Computed values

| Crystal | Case | Method | Remark | Result |
|---|---|---|---|---|
| aqueous cleavage of the Si-Cl bond of Si(OSiH3)(OH)2-Cl (a cluster model of SiO2 with leftover Cl) by water (helped by HF) | with 3 extra explicit water molecules and 1 M etchant, via an associative route | r2SCAN-D4/SMD//B3LYP-D4 | this method missed its lab check | G(reactant complex) − G(separated reactants) at 25 °C 12.8 kJ/mol; Gibbs free energy of the first transition state (Si-O bond formation and H transfer) relative to the separated reactants at 25 °C 41.6 kJ/mol; ΔG(INT) vs. separated reactants (adduct, 25 °C) 24.3 kJ/mol; Gibbs energy of the Si–Cl cleavage/H-transfer transition state TS2 at 25 °C relative to the reactants at infinite separation 25.2 kJ/mol; relative Gibbs energy of the post-reaction complex (25 °C, separated reactants as zero) -26.2 kJ/mol |
| non-crystalline InGaZnO4 | O atom (bonded to 2 In and 1 Ga; 3.54 Å from the defect) at an O vacancy (charge 0; the missing O was bonded to 3 In and 1 Zn; nearest metals In at 1.7 Å, Zn at 1.7 Å, In at 2.3 Å, In at 2.6 Å and Ga at 3.6 Å) | HSE06 on r2SCAN geometries | such values missed their lab check; a learned potential made the glass | oxygen-17 quadrupolar coupling C_Q 6.26 MHz |